Zr₃Ag₂PdAl₃ [No. 189] was studied in PBEsol, where its volume equals 18.0 Å³ per atom. TiRu2PtAl2 [Cmmm] was studied in optB88-vdW, where its volume equals 14.3 Å³ per atom. Within vdW-DF-C09, Cu₂InScO₄ [No. 10] is found to have a volume of 13.3 Å³ per atom. Within r²SCAN-L, InB₃N₂As₂ [No. 156] is found to have a volume of 12.5 Å³ per atom. ordered BaAs₂.₂₅P₀.₇₅ [No. 1] was studied in r2SCAN, where its volume equals 28.1 Å³ per atom. Within PET-OMat-S (machine-learned potential), LaTaGe [No. 129] is found to have a volume of 23.7 Å³ per atom. In₂GaAsP₂ [No. 44] was studied in r2SCAN, where its volume equals 24.7 Å³ per atom. Tl2SnSTe2 [P3m1] was studied in LDA, where its volume equals 27.4 Å³ per atom.